Simulation summary

| crystal | space group | functional | V/N [A^3/atom] |
|---|---|---|---|
| ordered Mg$_{0.5}$Zn$_{0.5}$CaO$_2$ | Pmm2 | r2SCAN+D3(BJ) | 13.9 |
| Ag3ClI2 | Imm2 | SCAN+rVV10 | 31.1 |